Relaxed structures from a DFT study of these cases:
- a regular Si-Si bond with added N near the interface of SiO2 on Si(001) (model 3)
- a regular Si-Si bond near the interface of SiO2 on Si(001) (model 3)

They can include metastable forms and reference structures, such as a clean host or a free molecule. Learned potentials proposed many of the starting structures, and made any amorphous part.

A periodic cell (H6NO69Si133, net moment 1 μB), relaxed in HSE06:
209
Lattice="10.8886 0 0 0 10.8886 0 0.5359 0.1607 30.0152" pbc="T T T"
O 2.823 8.187 0.171
O 8.327 2.707 0.268
Si 1.668 7.099 0.619
Si 3.937 9.312 0.638
Si 1.288 1.289 0.741
Si 4.41 4.107 0.658
Si 9.149 9.099 0.738
Si 7.258 1.57 0.796
Si 9.441 3.776 0.844
Si 7.461 7.376 0.774
Si 2.825 5.41 1.854
Si 5.582 8.201 1.94
Si 2.825 0.018 1.977
Si 8.322 5.514 1.969
Si 0.09 8.199 1.965
Si 5.676 2.761 2.07
Si 8.306 10.835 2.093
Si 0.053 2.626 2.187
Si 4.226 1.368 3.323
Si 1.496 4.087 3.322
Si 4.225 6.755 3.254
Si 1.452 9.551 3.342
Si 6.986 4.155 3.396
Si 9.717 6.778 3.365
Si 6.844 9.556 3.396
Si 9.636 1.254 3.507
Si 2.847 8.132 4.618
Si 2.853 2.72 4.673
Si 8.288 2.716 4.739
Si 0.158 5.419 4.723
Si 5.551 5.451 4.704
Si 8.274 8.147 4.662
Si 5.527 10.909 4.748
Si 0.138 10.825 4.8
Si 4.203 4.073 6.049
Si 1.513 6.796 6.044
Si 6.923 6.801 6.046
Si 4.168 9.493 6.034
Si 1.499 1.355 6.058
Si 6.91 1.369 6.085
Si 9.676 4.05 6.069
Si 9.619 9.467 6.079
Si 5.548 2.719 7.418
Si 11.018 2.682 7.423
Si 2.848 5.427 7.41
Si 8.28 5.411 7.381
Si 11.001 8.116 7.401
Si 5.548 8.152 7.391
Si 2.823 10.855 7.397
Si 8.271 10.86 7.412
Si 4.181 1.338 8.732
Si 9.643 6.747 8.741
Si 1.451 9.498 8.749
Si 9.648 1.312 8.771
Si 1.488 4.047 8.757
Si 6.931 4.063 8.76
Si 4.208 6.787 8.768
Si 6.894 9.507 8.76
Si 2.844 2.683 10.109
Si 8.275 2.675 10.105
Si 5.571 5.416 10.114
Si 10.989 5.377 10.091
Si 2.815 8.149 10.097
Si 8.265 8.106 10.066
Si 10.998 10.835 10.137
Si 5.515 10.88 10.086
Si 6.865 1.339 11.442
Si 1.468 6.737 11.416
Si 9.603 9.441 11.436
Si 4.144 9.55 11.449
Si 1.497 1.319 11.472
Si 4.219 4.038 11.46
Si 9.651 4.012 11.461
Si 6.93 6.77 11.471
Si 5.519 8.176 12.727
Si 8.183 10.797 12.725
Si 11.026 2.658 12.813
Si 8.271 5.347 12.808
Si 2.851 5.403 12.773
Si 10.96 8.039 12.76
Si 5.552 2.699 12.865
Si 2.827 10.886 12.896
Si 9.567 1.25 14.013
Si 4.208 6.822 14.078
Si 1.398 9.42 14.091
Si 6.819 9.485 14.15
Si 1.536 4.036 14.15
Si 6.918 4.061 14.242
Si 9.656 6.636 14.168
Si 4.236 1.363 14.295
Si 8.341 8.159 15.346
Si 10.604 10.484 15.308
Si 2.787 8.117 15.431
Si 8.327 2.59 15.461
Si 5.699 5.686 15.463
Si 3.013 2.901 15.627
Si 11.062 5.328 15.55
Si 5.59 10.865 15.66
N 9.464 9.359 15.978
O 0.359 0.342 16.596
Si 10.054 3.551 16.699
Si 4.143 4.635 16.818
Si 1.708 6.584 16.838
Si 3.976 9.566 16.801
O 2.185 2.171 16.858
Si 7.222 1.179 16.99
Si 0.649 1.801 17.23
O 2.907 5.583 17.345
Si 7.282 7.658 17.487
H 3.034 10.496 17.48
Si 8.816 9.499 17.57
O 8.236 0.126 17.758
H 9.595 3.969 18.04
O 6.686 2.2 18.14
O 4.916 4.123 18.148
O 1.049 7.32 18.139
Si 5.357 8.632 18.395
O 9.957 9.078 18.65
O 0.478 1.547 18.798
Si 6.251 3.576 18.862
O 7.455 4.679 18.863
O 9.693 6.41 19.076
Si 10.701 7.693 19.105
Si 8.072 6.163 19.201
O 5.785 9.99 19.227
O 4.83 7.568 19.538
Si 10.97 1.287 20.316
O 5.823 3.238 20.37
O 9.365 1.139 20.562
O 11.242 8.083 20.581
O 7.819 6.398 20.796
Si 5.623 10.457 20.766
O 0.758 10.776 20.805
O 4.715 0.883 20.892
O 0.61 2.581 21.088
O 3.251 3.008 21.052
Si 4.602 7.697 21.145
Si 4.739 2.451 21.27
O 7.087 10.787 21.334
O 3.097 7.23 21.485
Si 11.024 9.434 21.463
Si 8.629 0.18 21.647
O 1.599 4.96 21.598
O 4.894 9.241 21.558
O 9.428 9.661 21.672
Si 1.835 3.349 21.775
O 5.592 6.752 21.99
Si 7.082 6.19 22.223
Si 2.403 6.101 22.408
O 7.06 4.635 22.687
O 5.256 2.655 22.788
O 0.837 9.226 22.895
O 8.737 0.889 23.083
O 3.574 5.3 23.189
O 1.788 2.815 23.288
O 7.764 7.044 23.415
O 1.475 6.774 23.532
Si 6.278 3.575 23.636
H 2.248 3.283 23.99
Si 0.735 8.107 24.048
O 10.101 7.722 24.327
O 7.273 2.593 24.437
Si 8.119 1.218 24.523
O 5.432 4.414 24.733
Si 4.005 5.157 24.726
Si 8.64 7.259 24.756
O 7.191 10.851 24.992
O 2.835 4.238 25.384
O 4.098 6.604 25.408
O 1.391 8.666 25.392
O 9.368 1.453 25.52
O 8.723 5.848 25.561
O 8.036 8.43 25.706
O 5.504 8.829 25.777
H 2.891 10.636 25.924
Si 6.932 9.584 25.972
O 0.795 2.716 26.183
Si 4.599 7.685 26.496
Si 2.208 9.481 26.515
Si 10.193 2.248 26.648
Si 2.071 3.582 26.649
O 9.383 3.617 26.985
Si 8.987 5.191 27.015
O 3.315 8.442 27.124
O 3.138 2.617 27.374
O 5.309 4.156 27.463
O 6.96 10.19 27.477
O 1.653 4.789 27.622
O 5.444 6.841 27.601
O 1.174 10.006 27.642
O 10.201 6.027 27.715
O 5.39 1.449 27.767
O 10.377 1.195 27.873
O 7.628 5.341 27.868
Si 4.588 2.82 28.046
Si 6.05 5.439 28.146
Si 6.162 0.236 28.524
Si 0.59 5.527 28.58
Si 11.032 10.787 28.606
O 9.927 9.74 29.179
O 1.384 6.725 29.311
O 5.103 10.197 29.325
H 7.712 7.294 29.358
O 7.211 0.934 29.518
O 4.42 3.11 29.629
O 10.919 4.45 29.634
H 2.374 2.352 29.745
O 5.792 5.341 29.748
O 0.893 0.37 29.951

A periodic cell (H6NO69Si133, charge -1), relaxed in HSE06:
209
Lattice="10.8886 0 0 0 10.8886 0 0.5359 0.1607 30.0152" pbc="T T T"
O 2.799 8.167 0.165
O 8.305 2.687 0.262
Si 1.645 7.078 0.618
Si 3.912 9.293 0.638
Si 1.264 1.27 0.742
Si 4.383 4.089 0.657
Si 9.124 9.08 0.731
Si 7.233 1.553 0.794
Si 9.419 3.756 0.841
Si 7.436 7.357 0.769
Si 2.799 5.389 1.853
Si 5.557 8.18 1.936
Si 8.297 5.492 1.963
Si 0.064 8.177 1.96
Si 2.798 10.885 1.977
Si 5.649 2.74 2.066
Si 8.279 10.814 2.087
Si 10.916 2.606 2.186
Si 4.201 1.346 3.322
Si 1.47 4.065 3.322
Si 4.199 6.733 3.251
Si 1.425 9.527 3.34
Si 6.96 4.132 3.391
Si 9.69 6.756 3.362
Si 6.818 9.534 3.393
Si 9.61 1.231 3.503
Si 2.819 8.108 4.616
Si 2.827 2.697 4.673
Si 8.26 2.692 4.736
Si 0.131 5.397 4.723
Si 5.522 5.426 4.698
Si 8.246 8.123 4.661
Si 5.501 10.885 4.748
Si 0.109 10.801 4.797
Si 4.177 4.049 6.048
Si 1.487 6.772 6.044
Si 6.893 6.774 6.039
Si 4.14 9.467 6.032
Si 1.471 1.329 6.054
Si 6.884 1.345 6.085
Si 9.647 4.025 6.067
Si 9.592 9.443 6.077
Si 5.521 2.695 7.418
Si 10.989 2.655 7.42
Si 2.821 5.401 7.411
Si 8.247 5.384 7.376
Si 5.519 8.121 7.389
Si 10.971 8.091 7.4
Si 2.793 10.828 7.393
Si 8.244 10.834 7.413
Si 4.153 1.309 8.727
Si 9.607 6.72 8.733
Si 1.424 9.472 8.749
Si 9.621 1.287 8.774
Si 1.458 4.019 8.754
Si 6.902 4.037 8.765
Si 4.181 6.759 8.773
Si 6.866 9.474 8.754
Si 8.246 2.645 10.109
Si 2.818 2.656 10.103
Si 10.949 5.348 10.079
Si 5.545 5.39 10.124
Si 2.784 8.121 10.099
Si 8.233 8.075 10.066
Si 5.486 10.844 10.076
Si 10.972 10.808 10.14
Si 6.832 1.298 11.433
Si 1.426 6.703 11.402
Si 9.574 9.411 11.435
Si 4.122 9.516 11.449
Si 1.475 1.293 11.473
Si 4.188 4.004 11.46
Si 9.617 3.992 11.466
Si 6.904 6.747 11.485
Si 5.478 8.138 12.745
Si 8.146 10.758 12.724
Si 11 2.637 12.808
Si 8.23 5.311 12.828
Si 2.815 5.383 12.756
Si 10.921 8 12.758
Si 5.533 2.662 12.857
Si 2.81 10.856 12.895
Si 9.535 1.226 13.994
Si 1.521 4.008 14.143
Si 4.201 6.732 14.08
Si 1.375 9.383 14.072
Si 6.824 4.061 14.247
Si 9.613 6.615 14.187
Si 6.802 9.436 14.166
Si 4.217 1.337 14.299
Si 10.588 10.467 15.287
Si 8.294 2.597 15.416
Si 2.786 8.079 15.389
Si 8.322 8.14 15.404
Si 11.056 5.317 15.542
Si 5.786 5.782 15.497
Si 3.017 2.898 15.631
Si 5.599 10.854 15.666
N 9.457 9.367 15.989
O 0.383 0.344 16.544
Si 10.029 3.539 16.667
Si 4.19 4.647 16.723
Si 1.728 6.562 16.823
Si 3.973 9.529 16.766
O 2.174 2.184 16.866
Si 7.256 1.196 16.989
Si 0.637 1.797 17.199
O 2.932 5.562 17.301
H 3.024 10.446 17.454
Si 7.355 7.765 17.554
Si 8.871 9.544 17.614
O 8.312 0.193 17.767
H 9.566 3.949 18.01
O 6.733 2.224 18.145
O 4.94 4.121 18.081
O 1.097 7.29 18.15
Si 5.364 8.638 18.374
O 10.091 9.143 18.635
O 0.448 1.514 18.766
Si 6.266 3.614 18.823
O 7.465 4.726 18.864
O 9.716 6.46 19.091
Si 10.754 7.721 19.093
Si 8.093 6.209 19.2
O 5.741 10.021 19.203
O 4.838 7.585 19.539
Si 10.961 1.302 20.29
O 5.817 3.282 20.337
O 9.36 1.164 20.568
O 0.393 8.102 20.587
Si 5.608 10.483 20.739
O 7.843 6.415 20.809
O 0.757 10.812 20.827
O 4.711 0.915 20.879
O 0.606 2.62 21.027
O 3.248 3.042 21.028
Si 4.612 7.723 21.137
Si 4.739 2.488 21.23
O 7.079 10.802 21.305
O 3.107 7.259 21.493
Si 11.024 9.453 21.451
Si 8.619 0.184 21.625
O 1.595 4.992 21.571
O 4.895 9.269 21.554
O 9.422 9.667 21.64
Si 1.825 3.378 21.731
O 5.598 6.778 21.994
Si 7.088 6.21 22.217
Si 2.398 6.125 22.391
O 7.061 4.657 22.697
O 5.247 2.685 22.756
O 0.805 9.25 22.904
O 8.715 0.868 23.079
O 1.754 2.839 23.245
O 3.557 5.311 23.181
O 7.764 7.06 23.421
O 1.464 6.791 23.516
Si 6.266 3.587 23.619
H 2.227 3.292 23.946
Si 0.727 8.119 24.042
O 7.251 2.589 24.421
O 10.102 7.722 24.358
Si 8.091 1.211 24.51
O 5.413 4.412 24.726
Si 3.985 5.152 24.714
Si 8.633 7.263 24.762
O 7.16 10.849 24.991
O 2.816 4.228 25.369
O 4.071 6.592 25.415
O 1.401 8.673 25.381
O 9.337 1.445 25.514
O 8.705 5.848 25.565
O 8.026 8.433 25.714
O 5.489 8.812 25.773
H 2.89 10.641 25.95
Si 6.911 9.578 25.969
O 0.773 2.699 26.165
Si 4.583 7.673 26.496
Si 2.202 9.479 26.519
Si 10.171 2.235 26.636
Si 2.047 3.57 26.63
O 9.368 3.609 26.977
Si 8.966 5.181 27.014
O 3.305 8.437 27.13
O 3.112 2.607 27.361
O 5.285 4.141 27.458
O 6.932 10.18 27.475
O 1.621 4.774 27.603
O 5.428 6.827 27.599
O 1.154 9.992 27.64
O 10.175 6.016 27.722
O 5.357 1.434 27.763
O 10.358 1.181 27.86
O 7.605 5.318 27.864
Si 4.559 2.807 28.04
Si 6.027 5.421 28.144
Si 6.132 0.223 28.524
Si 0.568 5.507 28.577
Si 11.008 10.773 28.601
O 9.902 9.726 29.169
O 1.368 6.701 29.304
O 5.075 10.182 29.323
H 7.687 7.276 29.353
O 7.184 0.924 29.51
O 4.388 3.099 29.621
O 10.899 4.424 29.626
H 2.351 2.329 29.743
O 5.768 5.321 29.744
O 0.865 0.357 29.946

A periodic cell (H6O69Si133), relaxed in r2SCAN:
208
Lattice="10.8886 0 0 0 10.8886 0 0.5359 0.1607 30.0152" pbc="T T T"
O 2.823 8.206 0.137
O 8.336 2.719 0.237
Si 4.414 4.113 0.644
Si 1.665 7.119 0.593
Si 3.942 9.329 0.61
Si 1.291 1.318 0.724
Si 7.46 7.391 0.748
Si 9.15 9.111 0.723
Si 7.265 1.583 0.774
Si 9.446 3.793 0.821
Si 2.822 5.421 1.831
Si 5.585 8.22 1.924
Si 2.837 0.046 1.954
Si 8.329 5.533 1.951
Si 0.098 8.22 1.953
Si 5.69 2.78 2.059
Si 8.312 10.853 2.08
Si 0.053 2.646 2.178
Si 4.228 6.769 3.241
Si 4.237 1.39 3.314
Si 1.5 4.106 3.315
Si 1.463 9.575 3.329
Si 6.997 4.175 3.39
Si 9.724 6.799 3.358
Si 6.851 9.575 3.389
Si 9.64 1.272 3.502
Si 2.856 8.154 4.614
Si 5.538 0.042 4.747
Si 2.864 2.743 4.672
Si 8.298 2.738 4.743
Si 0.166 5.442 4.723
Si 5.56 5.473 4.703
Si 8.287 8.173 4.667
Si 0.147 10.847 4.799
Si 1.525 6.818 6.05
Si 6.936 6.828 6.049
Si 4.178 9.515 6.036
Si 1.509 1.377 6.059
Si 6.918 1.392 6.093
Si 4.214 4.094 6.057
Si 9.686 4.074 6.076
Si 9.634 9.492 6.096
Si 0.144 2.709 7.432
Si 5.56 2.743 7.437
Si 8.297 5.442 7.392
Si 2.861 5.452 7.427
Si 0.132 8.137 7.423
Si 5.563 8.18 7.402
Si 2.834 10.879 7.404
Si 8.282 10.891 7.434
Si 4.187 1.359 8.751
Si 9.661 1.352 8.794
Si 1.499 4.069 8.779
Si 6.945 4.101 8.775
Si 4.23 6.813 8.786
Si 9.663 6.766 8.77
Si 1.479 9.521 8.774
Si 6.902 9.535 8.784
Si 2.857 2.707 10.137
Si 8.298 2.736 10.132
Si 5.592 5.448 10.147
Si 11.014 5.397 10.134
Si 8.275 8.128 10.088
Si 2.857 8.179 10.133
Si 5.519 10.908 10.12
Si 11.011 10.859 10.149
Si 6.869 1.404 11.442
Si 1.513 6.759 11.446
Si 1.505 1.332 11.495
Si 4.232 4.069 11.489
Si 9.662 4.061 11.536
Si 6.956 6.798 11.518
Si 9.615 9.466 11.452
Si 4.187 9.559 11.522
Si 8.179 10.852 12.7
Si 2.9 5.444 12.831
Si 10.984 8.056 12.767
Si 5.587 8.2 12.826
Si 11.036 2.662 12.853
Si 5.582 2.758 12.899
Si 8.298 5.422 12.91
Si 2.823 10.895 12.933
Si 9.543 1.25 14.034
Si 1.378 9.423 14.134
Si 1.546 4.056 14.164
Si 4.282 6.831 14.177
Si 6.92 9.556 14.215
Si 4.247 1.388 14.282
Si 6.915 4.133 14.319
Si 9.69 6.752 14.272
Si 10.458 10.373 15.315
Si 8.307 2.603 15.486
Si 2.775 8.105 15.458
Si 8.637 8.511 15.467
Si 2.996 2.873 15.615
Si 11.066 5.319 15.591
Si 5.809 5.788 15.655
Si 5.565 10.881 15.669
O 11.043 0.213 16.657
O 2.118 1.999 16.72
Si 10.057 3.513 16.727
Si 4.173 4.581 16.823
Si 3.936 9.58 16.813
Si 1.746 6.529 16.87
Si 7.208 1.153 16.982
Si 0.594 1.687 17.191
Si 7.132 7.473 17.337
O 2.945 5.535 17.385
H 3.007 10.514 17.506
O 8.258 10.914 17.617
H 9.633 3.901 18.091
O 4.911 3.976 18.146
O 6.744 2.093 18.235
O 1.099 7.238 18.195
Si 8.441 9.393 18.202
Si 5.321 8.603 18.37
O 10.021 9.013 18.439
O 0.548 1.504 18.784
Si 6.256 3.493 18.885
O 7.442 4.615 18.857
O 9.644 6.391 19.011
Si 8.024 6.125 19.149
Si 10.693 7.64 19.057
O 5.754 9.97 19.205
O 4.809 7.535 19.52
Si 10.977 1.246 20.285
O 5.821 3.204 20.404
O 9.358 1.087 20.486
O 11.158 8.052 20.555
O 7.783 6.389 20.748
Si 5.599 10.434 20.753
O 0.744 10.729 20.79
O 4.685 0.855 20.904
O 0.586 2.536 21.09
O 3.232 2.983 21.062
Si 4.578 7.664 21.129
Si 4.72 2.424 21.292
O 7.071 10.786 21.303
O 3.064 7.211 21.47
O 4.888 9.207 21.545
Si 10.995 9.396 21.456
Si 8.614 0.178 21.617
O 1.57 4.934 21.582
O 9.399 9.647 21.666
Si 1.808 3.321 21.773
O 5.557 6.704 21.97
Si 7.061 6.164 22.185
Si 2.385 6.068 22.395
O 7.063 4.605 22.648
O 5.237 2.632 22.814
O 0.825 9.178 22.877
O 8.736 0.926 23.033
O 3.567 5.264 23.161
O 1.754 2.805 23.295
O 7.733 7.029 23.379
O 1.472 6.734 23.539
Si 6.28 3.568 23.627
H 2.248 3.261 23.984
Si 0.718 8.065 24.041
O 10.078 7.679 24.287
O 7.281 2.596 24.439
Si 8.134 1.221 24.495
O 5.454 4.442 24.715
Si 4.011 5.159 24.702
Si 8.611 7.232 24.723
O 7.213 10.839 24.945
O 2.858 4.229 25.376
O 4.089 6.619 25.365
O 1.35 8.633 25.395
O 9.392 1.443 25.486
O 8.686 5.82 25.529
O 8.025 8.409 25.681
O 5.496 8.848 25.746
Si 6.937 9.582 25.941
H 2.864 10.612 25.861
O 0.798 2.731 26.171
Si 4.597 7.695 26.462
Si 2.193 9.47 26.49
Si 10.196 2.249 26.627
Si 2.081 3.588 26.643
O 9.366 3.607 26.964
Si 8.976 5.184 26.991
O 3.31 8.443 27.101
O 3.136 2.61 27.372
O 5.295 4.167 27.439
O 6.981 10.197 27.444
O 1.674 4.809 27.606
O 5.451 6.852 27.562
O 1.181 10.018 27.627
O 5.407 1.454 27.727
O 10.203 6.027 27.665
O 10.375 1.204 27.86
O 7.628 5.339 27.863
Si 4.595 2.818 28.028
Si 6.045 5.448 28.124
Si 6.176 0.241 28.493
Si 0.591 5.545 28.55
Si 11.038 10.799 28.594
O 9.929 9.752 29.16
O 1.368 6.757 29.281
H 7.709 7.315 29.33
O 5.109 10.199 29.285
O 7.222 0.941 29.493
O 4.45 3.095 29.618
O 10.919 4.461 29.601
H 2.352 2.396 29.725
O 5.779 5.36 29.726
O 0.902 0.386 29.937
